compound  space group  system  method  remark  result
BaSb2Al2O7  R32  Ga substituting for Al, 1 in 8  DFT-PBEsol  -  substitutional energy 2.92 eV
In5GaTeSe5  Cm  -  PBEsol+D3(BJ)  doubtful: it includes the strain energy of another functional's geometry  formation energy -0.37 eV atom⁻¹
trigonal Ti5TaAl2C4  P-3m1, No. 164  neutral vacant Ti site (Va_Ti) (site 3 of 3), calculated in a cell of 48 atoms  HSE03  -  N(E) within ~0.4 eV of E_F 0.305 states/eV per atom
Ti2Co7  -  (001) slab, ~12 Å thick  DFT-r2SCAN  doubtful  N(E) within ~0.2 eV of E_F 0.985 states/eV per atom; spin polarization near the Fermi level -44.93 %; largest on-site spin moment 1.841 μB
tetragonal Ti3RuZn2(101) surface  P4/mmm, No. 123  slab thickness = 8.8 Å  DFT-PBEsol  -  N(E) within ~0.2 eV of E_F 0.887 states/eV per atom
rhombohedral TbC3O6H3  R3m, No. 160  neutral vacant O site (Va_O) (3-fold site), calculated in a cell of 26 atoms  DFT-r2SCAN  -  N(E) within ~0.4 eV of E_F 0.170 states/eV per atom; spin polarization near the Fermi level -84.52 %; total spin moment per cell 12 μB; largest on-site spin moment 5.820 μB
monoclinic Ga15Al9Se12P2S10  Cm, No. 8  widely separated impurity pair  r²SCAN+D3(BJ)  -  d_min(P–P) 7.894 angstrom
monoclinic RbGeFBr2  P21/m, No. 11  Bi incorporated on the Ge sublattice (Bi_Ge), substituted fraction x = 1/6  r²SCAN+D3(BJ)-ATM  doubtful: it includes the strain energy of another functional's geometry  substitutional energy 1.18 eV
Zn5SSe3Te  R3m  Br substituting for S, 1 in 4  DFT (LDA)  doubtful: it includes the strain energy of another functional's geometry  substitutional energy 1.30 eV
tetragonal Mn2GaGe(100) surface  I4mm, No. 107  slab thickness = 4.1 Å  PBEsol+DMFT  -  max. long-lived d moment (PM state) 3.564 μB; largest instantaneous d-electron local moment 3.705 μB
monoclinic Sr2ZnAl3(010) surface  Cm, No. 8  slab thickness = 7.0 Å  DFT-PBEsol  -  surface energy γ 0.92 J m⁻²
Y5Hf3As8  R-3m  Ge substituting for As (next to 3 Hf and 3 Y), 1 in 16  DFT-r2SCAN  -  substitutional energy 1.03 eV
Ba5Sr2Au2  P-3m1  -  DFT-r2SCAN  -  a-axis length 4.585 angstrom; c 26.21 angstrom
AuCoF6  -  nanosheet  DFT-PBEsol  -  ionization potential 7.89 eV
Hf3Au5  P4/mmm  -  r²SCAN-L  doubtful: it includes the strain energy of another functional's geometry  formation energy -0.48 eV atom⁻¹
Ta2AlC MAX phase  P63/mmc, No. 194  As incorporated on the Al sublattice (As_Al), substituted fraction x = 1/8  DFT-PBEsol  -  N(E) within ~0.4 eV of E_F 0.373 states/eV per atom
monoclinic IrPdSi2(001) surface  P21/m, No. 11  slab thickness = 12.1 Å  DFT-r2SCAN  -  surface energy γ 2.02 J m⁻²
monoclinic BeZn6S4Te3  Cm, No. 8  -  M05-2X  -  theoretical largest gap near E_F 4.295 eV; theoretical HOMO-LUMO energy gap ΔE_HL 4.295 eV
triclinic Ba2GaSnAs  P-1, No. 2  neutral vacant Sn site (Va_Sn), pure-element reservoirs, 30-atom supercell  DFT-HSE06  doubtful: it includes the strain energy of another functional's geometry  defect formation enthalpy ΔH_f 1.94 eV
SrMnSi  P4/nmm  (100) surface, 3.9 Å film  DFT-r2SCAN  -  net spin moment 0.92 Bohr magnetons per atom
tetragonal NbCoSi(001) surface  P4/nmm, No. 129  slab thickness = 6.2 Å  MACE-MPA-0 (machine-learned potential)  -  surface energy γ 2.34 J m⁻²
Hf8Sn  I4/mmm  (100) surface, 14.2 Å film  DFT-PBEsol  -  surface energy γ 2.16 J m⁻²
orthorhombic IrGeP  Pmn21, No. 31  neutral Ge-on-P antisite (Ge_P), pure-element reservoirs, 24-atom supercell  MACE-MPA-0 (machine-learned potential)  -  defect formation enthalpy ΔH_f 0.72 eV
trigonal NbW3Se7Te  P3m1, No. 156  S incorporated on the Se sublattice (S_Se) (site 4 of 7), substituted fraction x = 1/21  rVV10  -  N(E) within ~0.4 eV of E_F 0.310 states/eV per atom